At the SOGGA level, tetragonal CoSn4 (1 0 0) (space group P4/nbm, no. 125) (12.4 Å film) (remark: doubtful: it includes the strain energy of another functional's geometry) shows a γ_surf of 1.09 J/m^2.

At the TASK level, orthorhombic RbBa2TaO5 (1 0 0) (space group Immm, no. 71) (8.1 Å film) shows an ionization potential of 3.21 eV.

According to HSE, orthorhombic NbWB (1 0 0) (space group Cmcm, no. 63) (8.1 Å film) has a work function of 4.20 eV.

According to HSE, the (010) surface of Ca6AuZn5 (space group Cmmm) (15.3 Å film) has a work function of 3.17 eV.

According to r2SCAN+rVV10, trigonal Mn2Ga2Si (10-10) (space group P-3m1, no. 164) (10.4 Å film) has a work function of 4.43 eV.

At the r²SCAN level, tetragonal MnCo2Al3 (1 1 0) (space group P4/mmm, no. 123) (6.0 Å film) (remark: doubtful) shows a γ_surf of 2.07 J/m^2.

According to HSE, tetragonal Ti5WCo4 (1 1 0) (space group P4/mmm, no. 123) (6.4 Å film) has a calculated band-gap energy of 0.00 eV.

At the GGA-PBEsol level, Na5HCl4 (space group I4/mmm) shows an electron effective mass m* of 0.41 m0.

At the r²SCAN level, trigonal NiAl5 (11-20) (space group P-3m1, no. 164) (7.0 Å film) shows a calculated band-gap energy of 0.00 eV.

At the r2SCAN+SOC level, monoclinic La8Bi2AsP3Te2 (space group C2/m, no. 12) shows a N(E) within ~0.4 eV of EF of 0.343 states/eV per atom.

At the SevenNet-0 (machine-learned potential) level, a Co_{Mo}⁰ center in rhombohedral MoCo5 (space group R-3c, no. 167) (36-atom cell, Mo-rich) shows a formation enthalpy of 0.63 eV.

At the r²SCAN level, trigonal ZrRuP (space group P31m, no. 157) shows an a of 6.449 Å and a lattice parameter c of 3.806 Å.